Calculated properties

| Crystal | System | Theory | Remark | Result |
|---|---|---|---|---|
| t-HfO2 (112) slab in vacuum (P42/nmc, 8 cation layers) | hkl in the 3.6 × 3.6 × 5.2 Å cell setting, 1 HF/36 Å² adsorbed on each face | LDA on r2SCAN+rVV10 geometries | not checked against measurements; the bare film is only metastable; it may have no barrier to the lower form; only metastable | energy of adsorption on the initially bare film, per HF (negative when energetically favoured) -3.052 eV |
| t-Hf0.5Zr0.5O2 (100) slab in vacuum (P42/nmc, 8 cation layers) | indexed using lattice parameters 3.6, 3.6 and 5.2 Å, Hf planes alternating with Zr planes, 3 exchange(s) of type O → 2 F per 37 Å² on each of the two surfaces | r2SCAN+rVV10 | not checked against measurements; the bare film is only metastable; it may have no barrier to the lower form; only metastable | formation energy of the F-substituted slab from the clean slab and HF with loss of H2O, per O replaced by 2 F (negative if favourable) -2.089 eV; ionisation energy minus that of the adsorbate-free film (taken from the bulk valence band edge, mean of both sides) 2.72 eV |